1. reactant adduct in the vapor-phase protolysis step AlCl3 + H2O2 → Al(OOH)Cl2 + HCl, singlet: ωB97X-D3(BJ) S_rel (298 K, 1 bar, separated reactants as zero) -150.8 J/(mol K), net Hirshfeld charge on the first reactant moiety -0.23 e
2. monoclinic hafnium dioxide in P21/c, complex of Hf-site La and an O vacancy, on the O site with 3 Hf neighbours at a mean 2.08 Å, net spin 0 μB at charge +1 and 1 μB at charge 0: DFT (r2SCAN) (remark: such values missed their lab check) energy released on relaxing charge state +1 from the equilibrium geometry of charge state 0 to its own 1.15 eV, dimensionless Huang–Rhys coupling constant S for the defect relaxing in charge state +1 from its charge 0 geometry 38, 1D effective phonon energy ħΩ, charge +1, +1/0 CCD 25 meV, energy released on relaxing charge state 0 from the equilibrium geometry of charge state +1 to its own 1.18 eV, dimensionless Huang–Rhys coupling constant S for the defect relaxing in charge state 0 from its charge +1 geometry 36, 1D effective phonon energy ħΩ, charge 0, +1/0 CCD 28 meV
3. Al(N(CH3)2)3Cl adsorbed on Al-terminated θ-CuAl2(001): rev-vdW-DF2 shortest Al-Al bond length at the adsorbate/surface interface 3.04 Å, shortest N–Al bond length between adsorbate and surface 2.06 Å, max. Al-N bond length (adsorbate) 1.96 Å, intramolecular C–N bond length of the adsorbed species 1.49 Å, intramolecular Al–Cl bond length of the adsorbed species 2.17 Å
4. wet-etch step in which aqueous H3PO4 breaks the Si-O bond of SiH(OH)2-OSiH3 (a cluster representing HSQ), 3 further explicit waters, etchant at 1 mol/L, associative path: r2SCAN-D4/SMD//B3LYP-D4 (remark: this method missed its lab check) Gibbs free energy of association of the separated reactants into the reactant complex at 25 °C 10.4 kJ/mol, activation free energy from the separated reactants to the first transition state (Si–O bond formation) at 25 °C 47.9 kJ/mol, ΔG(INT1, adduct) at 25 °C relative to separated reactants 38.8 kJ/mol, ΔG of TS2 vs. separated reactants (H transfer, 25 °C) 57.5 kJ/mol, Gibbs free energy change from the separated reactants to the second intermediate, an adduct, at 25 °C 62.6 kJ/mol, Gibbs free energy change from the isolated reactants to transition state 3 (silicon–oxygen bond scission) at 25 °C 66.6 kJ/mol
5. reaction TaHF2(g) → TaF2(g) + H(g): B2GP-PLYP-D3(BJ)//ωB97X-D3(BJ) (remark: not checked against measurements; a ground state's spin is unsure) bond dissociation energy (BDE) at 0 K 3.10 eV
6. the gas-phase dissociative electron attachment e⁻ + TiClBr → TiCl⁻ + Br: r2SCAN-D4//ωB97X-D3(BJ) (remark: not checked against measurements) 0 K thermochemical limit for the reaction 3.48 eV
7. benzaldehyde adsorbed on dried amorphous SiO2, with strained, exposed Si and 1.4 free OH per nm², coverage 0.69 per nm², intact: HSE06-D3//r2SCAN+rVV10 (remark: the same calculation in r2SCAN+rVV10 missed its lab check; one small patch, and a learned potential made the glass; the surface is metastable, as it has a lower form; at best metastable, as a reacted form is lower in r2SCAN+rVV10) ΔE_ads (negative means binding) -1.49 eV
8. MeOH adsorbed on β-Si3N4(0001) with 6.0 NH2 and 6.0 NH per nm², coverage 0.67 per nm², intact: CCSD(T)-corrected RPA+rSE//r2SCAN+rVV10 (remark: not checked against measurements) ΔE_ads (negative means binding) -0.46 eV
9. clean (110) facet of W, reaction MoCl5 → MoCl4* + Cl* at a full inhibitor layer of CF3COOH (bound by CF3COOH → C2OF3* + O* + ½ H2; 3.4 per nm²), less one molecule per cell,, 1.48 nm² cell, gas at 10 Pa: transition-state theory on r2SCAN+rVV10 (remark: not checked against measurements; from a constrained structure, not a true saddle; with estimated vibrations) log10 of net reaction events per site per second at 250 °C, disregarding competing reactions 4.1, log10 of net reaction events per site per second at 400 °C, disregarding competing reactions 4.0, log10 of net reaction events per site per second at 550 °C, disregarding competing reactions 3.7
10. Lu-Ta co-doped Pbcn Hf0.5Zr0.5O2 (6.25 cat.% Lu, 6.25 cat.% Ta), stress-free, one quasi-random Hf14Zr14Lu2Ta2O64 cell: HSE06 on r2SCAN+rVV10 geometries (remark: not checked against measurements) E − E_Pca2_1 9.9 meV per formula unit
11. gaseous ZnEt(tBu), name: (tert-butyl)(ethyl)zinc: ωB97M-V//ωB97X-D3(BJ) (remark: the ion is at best metastable) zinc 4s content of the orbital containing the added electron in the relaxed negative ion 31 %, carbon 2p content of the orbital containing the added electron in the relaxed negative ion 14 %, carbon 2s content of the orbital containing the added electron in the relaxed negative ion 6 %, proportion of the added electron's orbital lying outside the occupied shells of the free atoms at the optimized anion geometry 45 %, excess-electron orbital RMS radius (optimised anion) 2.8 Å
12. Cu3Al in Pmmn, Al-site Cl, with the a axis shorter than b: LAK + defect scattering theory (remark: not checked against measurements) average residual resistivity per at.% over crystal directions, dilute limit 14.6 μΩ cm per at.%
13. bare Cu(111), C atom (in C6H18N3Ti; bonded to 3 H and N; one of 6 alike) of the adsorbed product of the step Ti(NMe2)4 → Ti(NMe2)3* + NMe2*, coverage 1.14 per nm²: RPBE ΔSCF on r2SCAN+rVV10 geometries (remark: its lab check passed, but had no case like this; the product may have lower forms) C 1s core-level binding energy relative to EF (calibrated against one experimental peak) 285.53 eV
14. an isolated pair of neutral K and Tl atoms, lowest electronic state found, relative to the separate atoms: scalar-relativistic LDA (remark: not checked against measurements) pair potential V(r) at r = 0.7 Å 712.0 eV, pair potential V(r) at r = 0.8 Å 429.8 eV, pair potential V(r) at r = 0.9 Å 269.8 eV
15. bare (100)-oriented silicon surface with asymmetric dimers in a primitive (2×2) pattern, Si atom (bonded to 3 H and N) of intact adsorbed SiH3(NiPr2), coverage 0.85 per nm²: r2SCAN ΔSCF on r2SCAN+rVV10 geometries (remark: its lab check passed, but had no case like this; at best metastable, as a reacted form is lower) Si 2p3/2 XPS peak position on a binding-energy scale zeroed at the adsorbate-free surface's vacuum level and calibrated with one measured line 106.41 eV, ΔEB(Si 2p3/2) relative to the substrate line 2.17 eV, initial-state contribution to the Si 2p3/2 core-level shift relative to the substrate peak 1.09 eV, Si 2p3/2 final-state shift vs. the substrate line 1.08 eV
16. a-In–Ga–Zn–O with cation ratio In:Ga:Zn = 1:1:2, In atom (bonded to 6 O; 3.51 Å from the defect) at an O vacancy (charge 0; the missing O was bonded to 2 Ga and 1 Zn; nearest metals Ga at 1.4 Å, Ga at 1.4 Å, Zn at 2.1 Å, In at 3.1 Å and Zn at 3.2 Å): LAK on r2SCAN geometries (remark: such values missed their lab check, which had only other elements; a learned potential made the glass) C_Q (e²qQ/h) of ¹¹⁵In 188 MHz